Relaxed structures from a DFT study of Ni on Ga's site at the perfect screw dislocation in GaP (F-43m)

They can include metastable forms and reference structures, such as a clean host or a free molecule. Learned potentials proposed many of the starting structures, and made any amorphous part.

The defect in the dipole's cell (Ga287NiP288, charge -2, net moment 1 μB), relaxed in r2SCAN:
576
Lattice="20.4179 -18.8984 1.9269 19.8643 18.8984 -1.9277 0 0 15.4207" pbc="T T T"
Ga 28.946 9.832 -0.934
P 13.311 8.985 -0.713
P 26.705 9.096 -0.724
Ga 13.307 6.632 -0.645
Ga 15.534 9.789 -0.571
Ga 24.45 13.033 -0.57
P 17.798 5.885 -0.48
P 24.484 5.94 -0.54
Ga 20.021 6.693 -0.465
P 20.01 9.055 -0.505
Ga 22.234 9.862 -0.543
P 15.533 12.145 -0.536
P 22.225 12.225 -0.484
Ga 17.748 12.955 -0.451
Ga 17.829 3.528 -0.34
P 17.729 15.313 -0.307
Ga 19.935 16.133 -0.281
Ga 39.139 0.378 0.032
P 19.868 18.489 -0.023
Ga 5.561 0.462 0.099
Ga 28.867 0.492 0.284
Ga 13.576 -2.843 0.367
P 5.474 2.809 0.37
Ga 34.573 3.454 0.422
Ga 26.941 -2.731 0.516
P 32.359 2.615 0.583
Ga 7.698 3.565 0.606
Ga 11.349 -6.055 0.744
P 11.394 -3.735 0.662
P 7.702 5.934 0.707
P 29.227 -6.669 0.799
Ga 30.08 6.672 0.874
P 9.941 9.05 0.943
P 30.082 9.042 0.947
Ga 9.933 6.689 1.024
P 9.089 -6.703 1.075
Ga 31.449 -5.863 1.14
Ga 27.84 3.654 1.247
P 27.827 5.992 1.17
Ga 12.181 9.806 1.166
Ga 25.591 9.88 1.243
P 12.238 2.681 1.294
P 14.44 5.858 1.327
P 25.591 12.249 1.311
P 31.319 -3.529 1.38
Ga 16.666 6.658 1.425
Ga 23.369 6.722 1.396
P 16.658 9.017 1.375
P 23.361 9.086 1.369
Ga 18.881 9.824 1.423
Ga 14.397 12.939 1.376
P 4.554 -3.5 1.522
Ga 6.765 -2.662 1.454
P 10.302 -0.551 1.503
P 25.63 2.791 1.518
Ga 14.455 3.497 1.47
P 21.145 5.915 1.471
P 18.871 12.183 1.472
Ga 21.089 12.993 1.467
Ga 33.567 -2.855 1.553
P 18.952 2.738 1.622
Ga 21.171 3.552 1.607
P 21.058 15.352 1.619
Ga 12.441 0.357 1.845
Ga 25.605 0.414 1.826
P 33.498 -0.493 1.858
P 16.825 -0.436 1.948
P 23.414 -0.385 1.908
Ga 35.73 0.332 1.943
Ga 2.192 0.421 1.93
Ga 19.034 0.384 1.898
P 6.685 -0.322 2.006
P 19.218 -16.162 2.208
Ga 21.431 -15.339 2.22
P 21.337 -3.548 2.196
Ga 16.888 -2.794 2.187
Ga 23.561 -2.737 2.231
P 19.146 -6.719 2.346
Ga 21.371 -5.906 2.347
P 14.673 -3.606 2.314
P 35.715 2.689 2.303
Ga 4.359 3.593 2.309
P 21.414 -12.978 2.351
Ga 16.93 -12.258 2.398
Ga 23.637 -12.165 2.421
P 16.929 -9.891 2.446
P 23.641 -9.803 2.446
Ga 19.154 -9.081 2.395
Ga 14.683 -5.967 2.443
P 14.705 -13.068 2.495
P 25.884 -6.617 2.492
P 28.235 -3.394 2.466
Ga 10.196 -2.8 2.499
Ga 25.869 -8.974 2.572
Ga 28.124 -5.75 2.644
P 8.824 2.89 2.619
Ga 31.216 3.477 2.647
Ga 12.456 -9.115 2.656
P 12.46 -6.756 2.668
P 31.221 5.856 2.733
Ga 28.938 0.526 2.895
Ga 8.743 0.569 2.894
Ga 28.951 9.848 2.923
P 11.08 5.878 3.018
P 32.599 -6.749 3.073
Ga 7.964 -5.864 3.062
P 28.967 2.869 3.129
Ga 11.077 3.508 3.117
Ga 26.715 6.729 3.147
P 13.3 9.021 3.144
P 26.713 9.095 3.143
P 7.987 -3.485 3.221
Ga 13.309 6.659 3.213
Ni 30.334 -2.802 3.253
P 24.487 5.944 3.318
P 20.008 9.048 3.349
Ga 15.529 9.804 3.286
Ga 22.232 9.855 3.311
P 15.522 12.161 3.32
Ga 24.448 13.025 3.279
P 34.807 -3.608 3.438
Ga 24.514 3.579 3.437
P 17.792 5.875 3.374
Ga 20.016 6.686 3.389
P 22.224 12.218 3.368
Ga 17.74 12.964 3.407
Ga 3.403 -2.724 3.508
P 15.591 2.701 3.456
Ga 17.816 3.514 3.516
Ga 37.007 -2.801 3.558
P 22.294 2.772 3.551
P 17.715 15.324 3.551
Ga 19.924 16.14 3.579
P 26.832 -0.32 3.735
P 3.264 -0.377 3.838
P 20.154 -0.409 3.845
P 36.954 -0.441 3.804
Ga 15.633 0.355 3.817
Ga 22.352 0.414 3.816
P 19.842 18.496 3.844
P 13.383 -0.459 3.918
Ga 32.491 0.275 3.93
Ga 5.443 0.431 3.92
Ga 39.153 0.381 3.852
P 22.563 -16.121 4.123
P 18.01 -3.583 4.127
Ga 20.226 -2.765 4.097
Ga 18.071 -15.393 4.166
P 24.717 -3.491 4.21
Ga 13.525 -2.809 4.221
Ga 26.969 -2.672 4.225
P 30.409 -0.737 4.216
P 5.486 2.803 4.226
P 18.06 -13.026 4.304
Ga 20.284 -12.21 4.286
P 20.282 -9.847 4.324
P 22.506 -6.671 4.297
Ga 18.032 -5.943 4.268
Ga 34.568 3.469 4.292
P 24.762 -12.946 4.353
Ga 15.812 -9.114 4.391
Ga 22.51 -9.032 4.357
P 15.811 -6.752 4.355
Ga 24.738 -5.85 4.373
Ga 13.586 -12.278 4.468
Ga 26.987 -12.146 4.521
P 13.59 -9.916 4.534
P 26.994 -9.79 4.521
P 11.278 -3.51 4.498
P 32.36 2.641 4.473
Ga 7.689 3.683 4.5
P 29.248 -6.652 4.634
Ga 11.3 -5.907 4.592
P 7.686 6.013 4.574
Ga 29.229 -9.006 4.734
Ga 30.076 6.661 4.722
P 30.079 9.033 4.795
P 9.943 9.067 4.793
P 9.081 -6.678 4.936
Ga 9.938 6.707 4.874
Ga 31.507 -5.947 4.982
P 31.537 -3.642 4.963
P 27.843 5.92 5.038
Ga 12.179 9.819 5.048
Ga 27.853 3.542 5.14
Ga 25.581 9.884 5.095
P 12.226 2.633 5.178
P 14.434 5.84 5.177
P 16.658 9.012 5.225
P 23.357 9.082 5.224
P 25.576 12.245 5.17
Ga 6.784 -2.697 5.282
Ga 14.448 3.472 5.332
P 21.141 5.915 5.325
Ga 16.662 6.65 5.278
Ga 23.365 6.717 5.252
Ga 18.882 9.822 5.276
P 18.876 12.184 5.322
Ga 14.403 12.934 5.252
Ga 21.096 12.996 5.319
P 4.561 -3.513 5.37
Ga 33.692 -2.874 5.402
P 25.621 2.802 5.378
Ga 8.715 0.528 5.513
P 18.951 2.738 5.473
Ga 21.17 3.554 5.457
P 21.069 15.358 5.467
Ga 25.723 0.447 5.642
P 33.772 -0.504 5.716
P 16.821 -0.443 5.743
Ga 19.02 0.381 5.72
P 6.577 -0.37 5.793
P 23.496 -0.368 5.761
Ga 2.183 0.421 5.815
Ga 35.907 0.351 5.795
Ga 12.352 0.321 5.913
Ga 16.88 -2.798 6.026
P 19.22 -16.162 6.056
Ga 21.432 -15.343 6.069
P 14.666 -3.614 6.137
P 21.354 -3.539 6.058
Ga 23.581 -2.721 6.084
P 35.751 2.699 6.15
Ga 4.355 3.59 6.149
P 21.417 -12.982 6.203
P 19.154 -6.712 6.205
Ga 21.381 -5.9 6.203
Ga 16.932 -12.25 6.256
Ga 23.64 -12.169 6.274
P 16.934 -9.884 6.306
P 23.637 -9.81 6.299
Ga 19.159 -9.075 6.253
P 25.866 -6.648 6.342
Ga 14.68 -5.975 6.283
P 28.113 -3.495 6.316
P 14.71 -13.057 6.362
Ga 25.868 -9.006 6.419
P 8.82 2.767 6.408
Ga 12.452 -9.12 6.477
P 12.452 -6.757 6.464
Ga 28.106 -5.848 6.496
P 30.425 -0.548 6.55
Ga 31.18 3.483 6.512
Ga 10.195 -2.893 6.567
P 31.204 5.861 6.593
Ga 30.388 -2.885 6.827
Ga 28.946 9.832 6.776
Ga 7.944 -5.876 6.929
P 10.288 -0.568 6.908
Ga 11.039 3.508 6.944
P 11.066 5.873 6.866
P 32.595 -6.727 6.977
Ga 26.707 6.738 6.975
P 13.311 8.988 6.99
P 26.706 9.094 6.986
P 7.947 -3.512 7.107
P 28.96 2.754 7.056
Ga 13.307 6.633 7.062
Ga 15.536 9.787 7.141
Ga 24.45 13.033 7.139
P 17.799 5.885 7.229
P 24.485 5.939 7.171
Ga 20.022 6.693 7.245
P 20.011 9.054 7.205
Ga 22.235 9.862 7.167
P 15.537 12.144 7.176
P 22.226 12.225 7.226
P 34.823 -3.612 7.336
P 15.617 2.706 7.315
Ga 24.507 3.575 7.308
Ga 17.752 12.955 7.261
Ga 37.019 -2.799 7.438
Ga 3.418 -2.716 7.356
P 22.285 2.772 7.404
Ga 17.83 3.527 7.369
P 17.738 15.314 7.409
Ga 19.942 16.134 7.433
Ga 32.467 0.292 7.549
Ga 22.34 0.412 7.642
P 3.345 -0.366 7.696
P 20.126 -0.405 7.688
P 26.725 -0.375 7.666
P 36.956 -0.443 7.719
Ga 15.792 0.364 7.667
Ga 39.146 0.383 7.74
P 19.87 18.49 7.687
P 13.64 -0.486 7.754
Ga 5.561 0.462 7.808
Ga 20.215 -2.761 7.946
P 22.556 -16.12 7.981
Ga 18.091 -15.376 8.019
P 17.995 -3.577 7.978
Ga 28.874 0.499 7.965
Ga 20.292 -12.206 8.139
Ga 18.023 -5.938 8.122
P 24.715 -3.512 8.074
Ga 13.575 -2.843 8.076
Ga 26.954 -2.708 8.147
P 5.474 2.809 8.079
Ga 34.576 3.46 8.128
P 18.072 -13.016 8.158
P 24.762 -12.948 8.211
P 20.287 -9.845 8.178
Ga 15.803 -9.108 8.246
Ga 22.513 -9.035 8.213
P 15.798 -6.743 8.211
P 22.507 -6.676 8.154
Ga 24.739 -5.869 8.233
Ga 13.572 -12.263 8.324
P 32.363 2.623 8.291
Ga 7.698 3.563 8.316
Ga 26.983 -12.135 8.406
P 13.571 -9.89 8.389
P 26.99 -9.782 8.391
P 11.393 -3.735 8.372
P 7.701 5.932 8.416
P 29.229 -6.663 8.506
Ga 11.349 -6.055 8.453
Ga 29.234 -9.026 8.6
Ga 30.08 6.676 8.582
Ga 9.934 6.681 8.733
P 9.94 9.044 8.653
P 30.082 9.044 8.657
P 9.089 -6.703 8.784
Ga 31.451 -5.885 8.856
P 27.826 5.997 8.883
Ga 12.182 9.79 8.873
P 31.425 -3.499 8.951
P 12.237 2.681 9.002
Ga 27.838 3.661 8.96
P 14.441 5.855 9.033
Ga 25.591 9.88 8.953
P 25.591 12.249 9.021
Ga 16.667 6.655 9.134
Ga 23.369 6.722 9.107
P 16.66 9.014 9.085
P 23.362 9.086 9.079
Ga 18.882 9.822 9.134
Ga 14.405 12.931 9.089
P 4.554 -3.5 9.233
Ga 33.665 -2.816 9.245
Ga 6.764 -2.662 9.164
P 10.301 -0.551 9.213
P 25.63 2.791 9.233
Ga 14.455 3.495 9.178
P 21.145 5.915 9.181
P 18.873 12.182 9.183
Ga 21.091 12.992 9.178
P 18.952 2.738 9.332
Ga 21.17 3.552 9.317
P 21.06 15.351 9.334
Ga 25.598 0.413 9.542
P 33.52 -0.462 9.552
P 23.409 -0.383 9.62
Ga 35.759 0.349 9.647
Ga 2.193 0.421 9.64
Ga 12.44 0.356 9.554
Ga 19.033 0.384 9.607
P 16.824 -0.436 9.657
P 6.684 -0.323 9.716
P 19.222 -16.158 9.916
Ga 21.434 -15.337 9.929
P 21.34 -3.548 9.905
Ga 16.887 -2.794 9.895
Ga 23.563 -2.732 9.942
P 14.672 -3.606 10.023
P 35.725 2.701 10.009
Ga 4.358 3.589 10.02
P 21.415 -12.977 10.06
Ga 16.932 -12.255 10.107
Ga 23.638 -12.168 10.13
Ga 19.156 -9.079 10.105
P 19.148 -6.718 10.055
Ga 21.373 -5.906 10.056
P 14.707 -13.063 10.205
P 16.931 -9.889 10.156
P 23.638 -9.806 10.157
P 25.87 -6.635 10.21
Ga 14.682 -5.967 10.152
P 28.133 -3.479 10.228
Ga 10.196 -2.8 10.209
Ga 25.866 -8.993 10.283
P 8.823 2.887 10.33
Ga 31.22 3.482 10.342
Ga 12.456 -9.114 10.365
P 12.46 -6.755 10.378
Ga 28.117 -5.851 10.383
P 31.219 5.859 10.443
Ga 28.888 0.549 10.569
Ga 8.742 0.567 10.605
Ga 28.95 9.849 10.634
P 11.079 5.873 10.729
P 32.602 -6.756 10.783
Ga 7.964 -5.864 10.772
P 28.966 2.877 10.846
Ga 11.077 3.504 10.827
P 7.987 -3.485 10.931
Ga 13.31 6.651 10.92
Ga 26.713 6.733 10.859
P 13.302 9.011 10.851
P 26.712 9.097 10.854
Ga 30.352 -2.807 10.961
P 24.486 5.944 11.029
Ga 15.53 9.797 10.995
Ga 22.232 9.855 11.022
P 15.525 12.155 11.031
Ga 24.449 13.025 10.989
P 17.792 5.873 11.084
Ga 20.016 6.685 11.099
P 20.008 9.047 11.059
P 22.226 12.217 11.079
Ga 17.743 12.962 11.117
P 34.813 -3.611 11.155
Ga 3.405 -2.725 11.22
P 15.59 2.7 11.165
Ga 17.816 3.513 11.226
Ga 24.511 3.579 11.15
Ga 37.021 -2.799 11.275
P 22.291 2.773 11.262
P 17.712 15.322 11.268
Ga 19.922 16.139 11.293
P 3.263 -0.378 11.549
P 36.959 -0.439 11.515
P 26.826 -0.332 11.46
Ga 15.632 0.355 11.527
Ga 22.347 0.415 11.531
P 13.383 -0.459 11.628
P 20.15 -0.409 11.555
Ga 32.573 0.335 11.629
Ga 5.443 0.429 11.631
Ga 39.16 0.382 11.563
P 19.84 18.495 11.557
P 22.563 -16.123 11.834
P 18.007 -3.583 11.835
Ga 20.222 -2.765 11.805
Ga 18.081 -15.386 11.874
P 24.7 -3.498 11.929
Ga 13.525 -2.81 11.931
P 5.484 2.8 11.937
P 18.063 -13.022 12.014
Ga 20.286 -12.209 11.996
P 20.282 -9.846 12.034
P 22.502 -6.673 12.009
Ga 18.031 -5.943 11.978
Ga 26.929 -2.677 12.019
P 30.436 -0.565 11.98
Ga 34.587 3.482 12
P 24.759 -12.952 12.064
Ga 15.812 -9.113 12.101
Ga 22.509 -9.034 12.069
P 15.81 -6.752 12.065
Ga 24.733 -5.86 12.097
Ga 13.587 -12.276 12.176
Ga 26.984 -12.159 12.233
P 13.59 -9.915 12.244
P 26.986 -9.804 12.236
P 11.278 -3.51 12.208
P 32.374 2.669 12.175
Ga 7.688 3.678 12.212
Ga 11.3 -5.907 12.303
P 7.683 6.006 12.287
P 29.232 -6.695 12.373
Ga 30.074 6.662 12.433
Ga 29.224 -9.05 12.457
P 30.079 9.033 12.506
P 9.941 9.051 12.514
P 9.081 -6.677 12.646
Ga 9.937 6.694 12.589
Ga 31.498 -6.051 12.712
P 27.841 5.923 12.749
P 31.524 -3.738 12.812
Ga 12.181 9.793 12.76
Ga 25.581 9.886 12.807
P 12.225 2.632 12.889
Ga 27.849 3.546 12.858
P 14.434 5.839 12.888
P 16.657 9.011 12.935
P 23.357 9.082 12.935
P 25.576 12.246 12.881
Ga 6.785 -2.698 12.993
Ga 14.448 3.471 13.043
P 21.14 5.915 13.036
Ga 16.661 6.649 12.988
Ga 23.364 6.718 12.963
Ga 18.882 9.821 12.986
P 18.876 12.183 13.032
Ga 14.398 12.928 12.956
Ga 21.096 12.995 13.029
P 4.563 -3.514 13.081
Ga 33.707 -2.861 13.106
P 25.619 2.798 13.088
Ga 8.715 0.526 13.225
P 18.95 2.738 13.184
Ga 21.168 3.554 13.169
P 21.07 15.357 13.178
P 33.772 -0.501 13.431
Ga 19.019 0.381 13.432
Ga 25.72 0.445 13.376
P 6.577 -0.371 13.504
P 16.819 -0.443 13.454
P 23.49 -0.369 13.471
Ga 35.918 0.349 13.51
Ga 2.182 0.419 13.527
Ga 12.353 0.321 13.624
Ga 16.879 -2.798 13.737
P 19.222 -16.161 13.766
Ga 21.434 -15.344 13.78
P 14.665 -3.614 13.847
P 21.342 -3.541 13.765
Ga 23.564 -2.721 13.806
P 21.415 -12.983 13.914
P 19.15 -6.713 13.916
Ga 21.376 -5.901 13.916
P 35.751 2.695 13.861
Ga 4.353 3.588 13.86
Ga 16.936 -12.247 13.966
Ga 23.638 -12.172 13.986
P 16.933 -9.882 14.017
P 23.632 -9.814 14.011
Ga 19.158 -9.075 13.964
Ga 14.68 -5.975 13.993
P 14.713 -13.048 14.072
Ga 25.863 -9.014 14.136
P 25.856 -6.657 14.06
P 28.089 -3.504 14.066
P 8.82 2.765 14.12
Ga 12.452 -9.12 14.188
P 12.452 -6.757 14.175
Ga 28.093 -5.863 14.234
Ga 31.175 3.483 14.232
Ga 10.196 -2.894 14.278
P 30.427 -0.605 14.29
P 31.204 5.86 14.303
Ga 7.944 -5.876 14.64
P 10.289 -0.569 14.619
P 11.066 5.87 14.581
P 32.596 -6.762 14.699
Ga 30.362 -2.943 14.68
Ga 11.039 3.506 14.657
Ga 26.706 6.739 14.687
P 7.948 -3.512 14.819
P 28.96 2.739 14.758
P 15.616 2.707 15.027
Ga 24.506 3.576 15.019
P 34.785 -3.621 15.054
Ga 36.992 -2.806 15.148
Ga 3.418 -2.716 15.067
P 22.284 2.771 15.114
Ga 32.476 0.282 15.284
P 36.947 -0.45 15.437
P 3.345 -0.366 15.408
P 20.124 -0.405 15.398
P 26.724 -0.394 15.375
Ga 15.793 0.365 15.378
Ga 22.339 0.411 15.356
P 13.64 -0.486 15.466
P 22.554 -16.122 15.693
Ga 18.093 -15.379 15.731
P 17.992 -3.577 15.689
Ga 20.211 -2.762 15.658
Ga 18.021 -5.939 15.833
P 24.696 -3.513 15.776
P 18.07 -13.019 15.869
P 24.759 -12.95 15.923
Ga 20.29 -12.208 15.851
P 20.284 -9.848 15.889
Ga 22.509 -9.037 15.925
P 15.797 -6.744 15.922
P 22.5 -6.679 15.864
Ga 13.573 -12.264 16.037
Ga 15.802 -9.108 15.958
Ga 24.728 -5.865 15.952
Ga 26.979 -12.137 16.118
P 13.57 -9.891 16.1
P 26.985 -9.787 16.104
Ga 29.226 -9.023 16.314
